Simulation summary

NH₃ on the Si-terminated (101̄2) surface of TaSi₂ precovered with 7.9 N/nm² (lateral cell area: 1.53 nm²) was studied in RPBE//rev-vdW-DF2 (remark: the same calculation in rev-vdW-DF2 missed its lab check on clean surfaces; the surface itself rearranges; the search may have missed a lower arrangement of the layer; may include a further rebuilding of the surface), where its adsorption energy (negative if bound) equals -1.02 eV and its change in adsorption energy from the clean surface (positive if weaker) equals -0.57 eV.

Ni(acac)2 adsorbed on Al/Ni-terminated NiAl(110) precovered with 3.0 C2H5 per nm² (1.64 nm² cell, acac: acetylacetonate) was studied in RPBE//rev-vdW-DF2 (remark: the same calculation in rev-vdW-DF2 missed its lab check on clean surfaces), where its adsorption energy (negative if bound) equals 0.28 eV and its change in adsorption energy from the clean surface (positive if weaker) equals 0.21 eV.